First-principles data

[DFT-PBEsol] cubic VCo [Pm-3m]: m_L (most magnetic element) = 0.037 μ_B
[rVV10] tetragonal In2ZnRh4Fe [P4/mmm]: m_L (most magnetic element) = 0.083 μ_B, Poisson's ratio (Hill) = 0.328, longitudinal wave velocity of the polycrystalline aggregate = 4.941 km/s, transverse wave speed c_T in a polycrystalline solid = 2.498 km/s, Debye temperature from elastic constants = 333.5 K
[DFT-r2SCAN] hexagonal PdFeS2 [P-6m2], at 4 GPa (remark: doubtful): m_L (most magnetic element) = 0.033 μ_B
[DFT (LDA)] D03-ordered AlFe3, -0.75% uniaxial strain along [110]: m_L (most magnetic element) = 0.037 μ_B, strain energy = 0.606 meV/atom, uniaxial tensile stress (negative in compression) = -1.895 GPa
[DFT (LDA)] tetragonal CuNi6Fe [P4/mmm]: m_L (most magnetic element) = 0.061 μ_B, Poisson's ratio (Hill) = 0.308, longitudinal wave velocity of the polycrystalline aggregate = 6.346 km/s, transverse wave speed c_T in a polycrystalline solid = 3.345 km/s, Debye temperature from elastic constants = 513.4 K
[DFT (LDA)] tetragonal Ni2Pt2Co3Mn [P-4m2]: m_L (most magnetic element) = 0.057 μ_B, Poisson's ratio (Hill) = 0.276, longitudinal wave velocity of the polycrystalline aggregate = 5.277 km/s, transverse wave speed c_T in a polycrystalline solid = 2.936 km/s, Debye temperature from elastic constants = 431.6 K
[DFT (LDA)] hexagonal Ni7Si [P-6m2]: m_L (most magnetic element) = 0.019 μ_B, Poisson's ratio (Hill) = 0.345, longitudinal wave velocity of the polycrystalline aggregate = 6.440 km/s, transverse wave speed c_T in a polycrystalline solid = 3.136 km/s, Debye temperature from elastic constants = 486.0 K
[DFT-r2SCAN] trigonal Al3Co4Nb2 [P-3m1] (remark: doubtful): m_L (most magnetic element) = 0.043 μ_B
[DFT-r2SCAN] orthorhombic Pb3FeMn2 [Cmmm], on the lattice of Mn2FeSn3 (remark: doubtful: the run may have ended in a false, metastable or unconverged electronic or spin state): m_L (most magnetic element) = 0.048 μ_B
[DFT-PBEsol] tetragonal Ni3Fe [I4/mmm], on the lattice of FePd3: m_L (most magnetic element) = 0.077 μ_B
[DFT (LDA)] tetragonal Zn2CoMn [I4/mmm]: m_L (most magnetic element) = 0.030 μ_B
[DFT (LDA)] cubic GaCoRuTa [F-43m], -1% biaxial strain in the (111) plane: m_L (most magnetic element) = 0.024 μ_B, strain energy = 3.581 meV/atom, ⟨σ_∥⟩ (tension positive) = -4.286 GPa
[DFT (LDA)] cubic GaNiPtRh [F-43m], +1.5% biaxial strain in the (110) plane: m_L (most magnetic element) = 0.040 μ_B, strain energy = 6.373 meV/atom, ⟨σ_∥⟩ (tension positive) = 5.096 GPa
[DFT (LDA)] tetragonal RhPt2Fe [I-4m2]: m_L (most magnetic element) = 0.065 μ_B
[DFT-PBEsol] CsCl-type FeCo, +1.5% biaxial strain in the (110) plane: m_L (most magnetic element) = 0.055 μ_B, strain energy = 5.813 meV/atom, ⟨σ_∥⟩ (tension positive) = 5.808 GPa
[DFT (LDA)] trigonal Ni2Pd [P-3m1], +1.5% biaxial strain in the (0001) plane: m_L (most magnetic element) = 0.071 μ_B
[DFT-r2SCAN] tetragonal Al8Fe4Hf [I4/mmm], at 5 GPa (remark: doubtful): m_L (most magnetic element) = 0.047 μ_B
[DFT (LDA)] tetragonal FeMn2Ge [P4/mmm]: m_L (most magnetic element) = 0.038 μ_B
[DFT (LDA)] L10 CoPt [P4/mmm]: m_L (most magnetic element) = 0.090 μ_B
[DFT (LDA)] tetragonal OsMnSe2 [P-4m2]: m_L (most magnetic element) = 0.099 μ_B
[DFT-PBEsol] VCrMnGe [F-43m], -3.6% uniaxial strain along [110] (remark: doubtful): m_L (most magnetic element) = 0.011 μ_B, strain energy = 12.92 meV/atom, uniaxial tensile stress (negative in compression) = -9.055 GPa
[DFT-r2SCAN] rhombohedral Co3MnHf2 [R-3m], -1.5% biaxial strain in the (0001) plane (remark: doubtful): m_L (most magnetic element) = 0.004 μ_B, strain energy = 6.983 meV/atom, ⟨σ_∥⟩ (tension positive) = -5.445 GPa
[DFT-PBEsol] TiMnRh2 [P4/mmm], on the lattice of TiMnCo2: m_L (most magnetic element) = 0.019 μ_B
[DFT-PBEsol] orthorhombic Pd2Co [Immm], +1.5% biaxial strain in the (001) plane: m_L (most magnetic element) = 0.104 μ_B, strain energy = 6.075 meV/atom, ⟨σ_∥⟩ (tension positive) = 4.812 GPa
[DFT-r2SCAN] tetragonal NbVCrN3 [I4mm] (remark: doubtful): m_L (most magnetic element) = -0.022 μ_B
[r2SCAN+rVV10] orthorhombic CoPt2W [Cmcm], at 2 GPa (remark: doubtful): m_L (most magnetic element) = 0.061 μ_B
[rVV10] SrVMnP2 [I-4m2] (remark: doubtful): m_L (most magnetic element) = 0.030 μ_B, Poisson's ratio (Hill) = 0.285, longitudinal wave velocity of the polycrystalline aggregate = 4.835 km/s, transverse wave speed c_T in a polycrystalline solid = 2.651 km/s, Debye temperature from elastic constants = 333.0 K
[DFT-PBEsol] tetragonal AgPt2Fe [P4/mmm]: m_L (most magnetic element) = 0.056 μ_B
[DFT-PBEsol] tetragonal Al3Ni2Mn [P4/mmm] (remark: not the ground state): m_L (most magnetic element) = 0.023 μ_B, Poisson's ratio (Hill) = 0.280, longitudinal wave velocity of the polycrystalline aggregate = 6.835 km/s, transverse wave speed c_T in a polycrystalline solid = 3.779 km/s, Debye temperature from elastic constants = 547.2 K
[DFT-PBEsol] Mn3Si [Fm-3m], +1% biaxial strain in the (001) plane (remark: doubtful): m_L (most magnetic element) = 0.012 μ_B, strain energy = 1.840 meV/atom, ⟨σ_∥⟩ (tension positive) = 2.905 GPa
[DFT (LDA)] orthorhombic FeB [Cmcm]: m_L (most magnetic element) = 0.043 μ_B
[WC] Fe2Co [P-3m1], -1.2% biaxial strain in the (0001) plane: m_L (most magnetic element) = 0.064 μ_B